DFT results

We ran DFT (PBEsol) on InNi5Te (P4/mmm, no. 123) and found that its DOS near EF (about ±0.4 eV) is 0.615 states/eV per atom.